Simulation summary

formula & space group & case & method & remark & result \\
\hline
unsupported (010) nanosheet comprising 6 cationic layers of orthorhombic Pca21-ZrO$_2$ & - & polarization axis c, 2×1 in-plane supercell, no surface passivation, 2 Zr replaced by Y plus 1 O vacancy per 54 Å², substitution in the cation layer nearest the surface & one-shot HSE06 on r2SCAN+rVV10 orbitals and geometries & not checked against measurements & energy of solution of cubic bixbyite Y$_2$O$_3$ with formation of monoclinic ZrO$_2$ 0.070 eV per Y \\
SiH2I adsorbed on Si-terminated tetragonal WSi2(112) precovered with 18.5 W per nm² & - & 1.24 nm² cell & rev-vdW-DF2 & an adsorbed state may be short-lived; the layer is metastable & d(Si_ads–W_surf), shortest 2.46 Å; d(H_ads–W_surf), shortest 1.90 Å; d(I_ads–W_surf), shortest 2.87 Å; longest intra-adsorbate Si-H bond length 1.71 Å; intramolecular Si–I bond length of the adsorbed species 2.60 Å \\
a free-standing (100) film of 6 cation layers cut from polar orthorhombic (Pca21) ZrO2 & - & polar axis c, with 1 × (O replaced by 2 F) on each face per 26 Å² cell & HSE06 on r2SCAN+rVV10 geometries & not checked against measurements; the bare film is only metastable & surface reaction energy for HF on the bare film, per O swapped for 2 F with H$_2$O eliminated (negative if downhill) -2.407 eV; IE shift vs. bare film (from bulk E$_v$, avg. of both faces) 0.44 eV \\
hafnium zirconium oxide HfZrO$_4$ & Pc, monoclinic & complex formed by an interstitial hydrogen atom and a magnesium substitutional on hafnium, total spin moment of 1 μB in the -2 charge state and 0 μB in the -3 charge state & HISS + one-dimensional multiphonon theory with HSE06 coupling & one charge is never the lowest (negative U); the pair isn't bound at some charges; one vibration describes it poorly; the host also self-traps holes; other routes probably dominate; such values missed their lab check badly, and real capture can be far faster & hole capture cross-section σ$_p$ at 300 K via direct multiphonon emission, defect charge q = -3 before capture 1.8e-18 cm² \\
Mn substituting for Al at the Al$_3$Sc(111)/N-terminated WC-type TaN(0001) coincidence interface & - & 1 solute per 0.87 nm², 1:4 surface unit cell match, twist angle 0°, TaN strain -1.6% and -1.6% & RPBE & the same calculation in r2SCAN missed its lab check; an idealized interface, with no sites tried inside the TaN; the conductor would break within itself first; the fracture surfaces are metastable & Rice-Wang strengthening energy per solute atom (positive = strengthening, negative = embrittling), solute remaining on the TaN surface -0.31 eV \\
the reaction Ru(C6H6)(chd)* → Ru(C6H6)* + chd* on Ru(10-15) precovered with 5.9 CO per nm² & - & 1.69 nm² cell, chd: 1,3-cyclohexadiene & rev-vdW-DF2 & this method missed its lab check on clean surfaces' barriers; the barrier may be too high, as the path starts above the reactants' lowest state; any barrier to entering the layer is left out; DFT didn't follow the whole path & transition-state energy referenced to the vapor-phase reactant -2.31 eV \\
Co substituting for Al at the NiAl(110)/Ta-terminated WC-type TaN(0001) coincidence interface & - & 1 solute per 1.51 nm², 13:20 surface unit cell match, twist angle 16.1°, TaN strain 1.5% and -0.6% & PBEsol & the same calculation in r2SCAN missed its lab check; an idealized interface, with no sites tried inside the TaN; the conductor would break within itself first & Rice-Wang strengthening energy per solute atom (positive = strengthening, negative = embrittling), solute remaining on the TaN surface 2.17 eV \\
InGaZnO$_4$ in non-crystalline form & - & reaction In-O + H2 → In-H + H-O of one molecule with one In-O bond, one representative scissile bond (2.19 Å), attacked In centre bound to 6 O, leaving-group O bound to 4 In at 108°, 112° and 139° to the scissile bond & PBE0-D3(BJ) on r2SCAN+rVV10 geometries & a learned potential made the glass & calculated Γ-point band gap of the cell before the molecule is introduced 3.42 eV; calculated zone-centre energy gap of the cell before the neighbouring molecule reacts 3.49 eV \\